Calculated properties

* melt-quenched amorphous InGaZnO4 (quench rate 3 K/ps), O atom (neighbours Ga at 1.83 Å (which has 4 O), Zn at 1.94 Å (4 O), In at 2.14 Å (5 O); H at 2.25 Å; 2.25 Å from the defect) at interstitial H (charge 0; as H on metal; nearest metals Zn at 1.7 Å, Ga at 2.1 Å, Zn at 2.8 Å, Ga at 3.2 Å and In at 3.4 Å): DFT-r2SCAN (remark: a learned potential made the glass; this form is never the stable one in HSE06) atomic s spin population ρ_s in the PAW sphere 0.009 electrons, p contribution to the atom's net spin in its projector augmented-wave (PAW) sphere 0.120 electrons